[r2SCAN+rVV10] T-phase (P42/nmc) ZrO2 (101) film with 6 layers of metal ions and vacuum on both sides, orientation referred to a 3.6 × 3.6 × 5.2 Å cell, 1×2 in-plane repeat, clean slab, 2 La replacing Zr and 1 O vacancy per 91 Å² lateral cell, dopants at the surface cation layer (remark: not checked against measurements): mean change on doping in the bond vectors of cation layer 1 (counted from the face near the dopants) = 0.45 Å, mean change on doping in the bond vectors of cation layer 2 (counted from the face near the dopants) = 0.23 Å, mean change on doping in the bond vectors of cation layer 3 (counted from the face near the dopants) = 0.09 Å, mean change on doping in the bond vectors of cation layer 4 (counted from the face near the dopants) = 0.04 Å, mean change on doping in the bond vectors of cation layer 5 (counted from the face near the dopants) = 0.03 Å, mean change on doping in the bond vectors of cation layer 6 (counted from the face near the dopants) = 0.04 Å
[r2SCAN+rVV10] T-phase (P42/nmc) Hf0.5Zr0.5O2 (101) film with 6 layers of metal ions and vacuum on both sides, indexed on a 3.6 × 3.6 × 5.2 Å cell, Hf and Zr in alternate planes, with 2 H2O taken up on each face, doped with 1 Si for Hf per 45 Å² cell, dopants in the middle layers (remark: not checked against measurements; sensitive to the arrangement of H): mean change on doping in the bond vectors of cation layer 1 (counted from the face with the higher vacuum level before doping) = 0.07 Å, mean change on doping in the bond vectors of cation layer 2 (counted from the face with the higher vacuum level before doping) = 0.18 Å, mean change on doping in the bond vectors of cation layer 3 (counted from the face with the higher vacuum level before doping) = 0.29 Å, mean change on doping in the bond vectors of cation layer 4 (counted from the face with the higher vacuum level before doping) = 0.18 Å, mean change on doping in the bond vectors of cation layer 5 (counted from the face with the higher vacuum level before doping) = 0.07 Å, mean change on doping in the bond vectors of cation layer 6 (counted from the face with the higher vacuum level before doping) = 0.08 Å
[r2SCAN+rVV10] M-phase (P21/c) Hf0.5Zr0.5O2 (001) film with 6 layers of metal ions and vacuum on both sides, planes alternating Hf and Zr, 2×1 in-plane supercell, unpassivated, 1 Be substituting Hf plus 1 O vacancy per 53 Å² surface cell, dopants mid-film (remark: not checked against measurements): mean change on doping in the bond vectors of cation layer 1 (counted from the face with the higher vacuum level before doping) = 0.23 Å, mean change on doping in the bond vectors of cation layer 2 (counted from the face with the higher vacuum level before doping) = 0.31 Å, mean change on doping in the bond vectors of cation layer 3 (counted from the face with the higher vacuum level before doping) = 0.60 Å, mean change on doping in the bond vectors of cation layer 4 (counted from the face with the higher vacuum level before doping) = 0.24 Å, mean change on doping in the bond vectors of cation layer 5 (counted from the face with the higher vacuum level before doping) = 0.08 Å, mean change on doping in the bond vectors of cation layer 6 (counted from the face with the higher vacuum level before doping) = 0.05 Å
[r2SCAN+rVV10] isolated slab with 6 metal-atom layers built from bulk ferroelectric Pca21 ZrO2 in the (001) orientation, polar axis [001], 1×2 slab with 2 OH⁻ added to the positively poled face and 2 H⁺ to the negatively poled face, 2 Zr replaced by Al and 1 O removed per 53 Å² cell, Al in the outermost cation layer of the positively poled face (remark: not checked against measurements; includes a lasting rearrangement of the host): mean change on doping in the bond vectors of cation layer 1 (counted from the polarization's positive face) = 0.89 Å, mean change on doping in the bond vectors of cation layer 2 (counted from the polarization's positive face) = 0.31 Å, mean change on doping in the bond vectors of cation layer 3 (counted from the polarization's positive face) = 0.15 Å, mean change on doping in the bond vectors of cation layer 4 (counted from the polarization's positive face) = 0.06 Å, mean change on doping in the bond vectors of cation layer 5 (counted from the polarization's positive face) = 0.02 Å, mean change on doping in the bond vectors of cation layer 6 (counted from the polarization's positive face) = 0.01 Å
[r2SCAN+rVV10] isolated slab with 6 metal-atom layers built from bulk ferroelectric Pca21 HfO2 in the (100) orientation, polarization along c, 1×2 supercell of 51 Å², unpassivated, 1 La on Hf sites plus 1 H_i, dopants in the first subsurface cation layer (remark: not checked against measurements; includes a lasting rearrangement of the host; includes a move of the H to the surface): mean change on doping in the bond vectors of cation layer 1 (counted from the face near the dopants) = 0.98 Å, mean change on doping in the bond vectors of cation layer 2 (counted from the face near the dopants) = 0.48 Å, mean change on doping in the bond vectors of cation layer 3 (counted from the face near the dopants) = 0.13 Å, mean change on doping in the bond vectors of cation layer 4 (counted from the face near the dopants) = 0.04 Å, mean change on doping in the bond vectors of cation layer 5 (counted from the face near the dopants) = 0.02 Å, mean change on doping in the bond vectors of cation layer 6 (counted from the face near the dopants) = 0.01 Å
[r2SCAN+rVV10] isolated slab with 6 metal-atom layers built from bulk ferroelectric Pca21 ZrO2 in the (100) orientation, polar c direction, nothing adsorbed, each 51 Å² 1×2 cell with 1 O vacancy and 2 Sc in place of Zr, Sc in the top cation plane (remark: not checked against measurements; the doped film is only metastable): mean change on doping in the bond vectors of cation layer 1 (counted from the face near the dopants) = 0.53 Å, mean change on doping in the bond vectors of cation layer 2 (counted from the face near the dopants) = 0.11 Å, mean change on doping in the bond vectors of cation layer 3 (counted from the face near the dopants) = 0.04 Å, mean change on doping in the bond vectors of cation layer 4 (counted from the face near the dopants) = 0.01 Å, mean change on doping in the bond vectors of cation layer 5 (counted from the face near the dopants) = 0.01 Å, mean change on doping in the bond vectors of cation layer 6 (counted from the face near the dopants) = 0.01 Å
[r2SCAN+rVV10] isolated slab with 6 metal-atom layers built from bulk ferroelectric Pca21 Hf0.5Zr0.5O2 in the (001) orientation, polar axis c, Hf and Zr in alternate planes, 1×2 cell, with 2 × (OH⁻ added on the positive face and H⁺ added on the negative face), doped with 1 La for Hf and 1 interstitial H per 53 Å² cell, dopants in the middle layers (remark: not checked against measurements; includes a lasting rearrangement of the host): mean change on doping in the bond vectors of cation layer 1 (counted from the polarization's positive face) = 0.02 Å, mean change on doping in the bond vectors of cation layer 2 (counted from the polarization's positive face) = 0.02 Å, mean change on doping in the bond vectors of cation layer 3 (counted from the polarization's positive face) = 0.08 Å, mean change on doping in the bond vectors of cation layer 4 (counted from the polarization's positive face) = 0.29 Å, mean change on doping in the bond vectors of cation layer 5 (counted from the polarization's positive face) = 0.56 Å, mean change on doping in the bond vectors of cation layer 6 (counted from the polarization's positive face) = 0.62 Å
[r2SCAN+rVV10] M-phase (P21/c) Hf0.5Zr0.5O2 (-111) film with 6 layers of metal ions and vacuum on both sides, Hf and Zr in alternate planes, bare, doped with 2 N for O and 1 O vacancy per 44 Å² cell, dopants in the middle layers (remark: not checked against measurements): mean change on doping in the bond vectors of cation layer 1 (counted from the surface, mean of both faces) = 0.05 Å, mean change on doping in the bond vectors of cation layer 2 (counted from the surface, mean of both faces) = 0.09 Å, mean change on doping in the bond vectors of cation layer 3 (counted from the surface, mean of both faces) = 0.23 Å